Calculated properties

| formula | space group | case | functional | remark | result |
|---|---|---|---|---|---|
| zirconium orthosilicate | I41/amd, tetragonal | F on the O site neighboring an interstitial H atom, charge state +1, total spin 1/2, approximate point group C1 | r2SCAN on HSE06 geometries | this charge is never the stable one | N↑ − N↓ summed over all F atoms 0.03 electrons; N↑ − N↓ summed over all H atoms 0.01 electrons; N↑ − N↓ summed over all O atoms 0.18 electrons; N↑ − N↓ summed over all Si atoms 0.02 electrons; N↑ − N↓ summed over all Zr atoms 0.76 electrons |
| bare monoclinic HfO2(-111) | - | reaction MeOH → OMe* + H* (dissociative adsorption), slab area 1.31 nm² per cell | r2SCAN+rVV10 | this method missed its lab check on barriers | energy barrier relative to the adsorbed reactants 0.21 eV; ETS relative to the separated reactants -1.37 eV; energy barrier in the reverse direction 0.26 eV |
| the reaction CH2C* → CH2* + C* on Al/Cu-terminated θ-CuAl2(101) | - | - | RPBE//rev-vdW-DF2 | the surface itself rearranges | transition-state energy relative to the adsorbed reactant 1.83 eV |
| gaseous GaCl2(StBu) | - | name: (tert-butanethiolato)dichlorogallium | binary-encounter-Bethe (BEB) theory on G0W0 levels//ωB97X-D3(BJ) | not checked against measurements | total electron-impact ionization cross section at 70 eV 24.4 Å²; total electron-impact ionization cross section at 100 eV 23.5 Å²; total electron-impact ionization cross section at 200 eV 18.5 Å²; total electron-impact ionization cross section at 500 eV 10.9 Å²; total electron-impact ionization cross section at 1000 eV 6.70 Å² |
| (10-10) surface of fluorinated wurtzite-type ZnO, 11.9 F atoms/nm² | - | ligand transfer F* + SiHCl3 → Cl* + SiHFCl2, which hands Cl to a top Zn atom (originally bonded to 4 F and 1 O), 1.34 nm^2 surface supercell | RPBE//r2SCAN+rVV10 | r2SCAN+rVV10 missed its lab check on barriers; a higher saddle may lie on the way; the by-product is still bonded; the saddle covers only a later part of the step; the saddle covers only part of the step; the surface is metastable, as it has a lower form | reverse activation barrier relative to the adsorbed products 0.02 eV |
| single W adatom on the Al_0.75Zn_0.25 top layer of Al(111) | - | - | r2SCAN+rVV10 | not checked against measurements; a lower route may have been missed; a lower site may have been missed; the adatom is metastable, as it's lower once it enters or rearranges the surface; it may sink or react before it hops; the adatom is partly embedded, or the surface buckles under it; functionals disagree on its spin; the added element's arrangement is assumed | lowest hopping diffusion barrier 0.507 eV; E_exch, barrier for swapping with a top-layer atom 0.000 eV |
| initially clean α-MoO3(010) surface after adsorption of 5.4 HBr molecules per nm² | - | reaction HBr(g) → HBr(surface, split or whole), 1.29 nm^2 surface supercell | r2SCAN+rVV10 | not checked against measurements; a rebuilt layer, which a real surface needn't reach; the slab may be too thin | average reaction energy from zero to this coverage -0.43 eV; mean energy change of the reaction on going from 3.1 nm⁻² to this coverage -0.44 eV |
| surface reaction CH3CH2I* → CH3CHI* + H* over Ir(111) in the presence of 3.1 adsorbed acac groups per nm² | - | 1.61 nm² cell, acac: acetylacetonate | rev-vdW-DF2 | this method missed its lab check on clean surfaces' barriers; the layer has a lower arrangement that the search missed; the layer rearranges into a higher form than its reference, and a lower one may exist; the search may have missed a lower arrangement of the layer | transition-state energy relative to the adsorbed reactant 2.03 eV; saddle-point energy with respect to the gaseous reactant 1.65 eV |
| CH2OH adsorbate on Ru(0001) predosed with 1.3 dmbd per square nanometre | - | 1.59 nm² cell, dmbd: 2,3-dimethylbutadiene | rev-vdW-DF2 | this method missed its lab check on clean surfaces; the clean surface's cell may differ in width | coverage-induced change in adsorption energy from the clean surface (positive if weaker) 0.14 eV |
| CH3NH* → CH2NH* + H* on the Al-terminated NiAl(100) surface | - | - | rev-vdW-DF2 | not checked against measurements | ΔEr (each adsorbed species calculated separately) -0.16 eV |
| Cl-terminated Si(111) (initially one Cl per surface Si) with 2.6 Cl atoms per nm² replaced by F | - | recoil ejection of SiF from the surface, one run with SiF recoiling as a unit at an initial 7.731 eV along the outward normal, bound to the surface by 3 Si–Si bonds, its Si starting 2.06 Å below the uppermost atom, 1.15 nm² supercell at 0 K | r2SCAN molecular dynamics | - | net spin moment inside the atomic spheres of the SiF at 9.38 fs 0.00 μB; net spin moment inside the atomic spheres of the SiF at 19.9 fs 0.00 μB; net spin moment inside the atomic spheres of the SiF at 33.34 fs 0.20 μB; net spin moment inside the atomic spheres of the SiF at 49.5 fs 0.08 μB; net spin moment inside the atomic spheres of the SiF at 67.37 fs 0.09 μB; net spin moment inside the atomic spheres of the SiF at 86.85 fs 0.10 μB |
| reaction Co(iPr-amd)2(g) + 3 SiH2I2(g) → CoSi2(s) + 2 HiPr-amd(g) + SiI2(g) + 4 HI(g) | - | HiPr-amd: N,N'-diisopropylacetamidine, iPr-amd: N,N'-diisopropylacetamidinate | ωB97M-V with measured sublimation enthalpies and rev-vdW-DF2's formation energy of the solid | this method missed its lab check | enthalpy change of the reaction at 298 K 1.01 eV |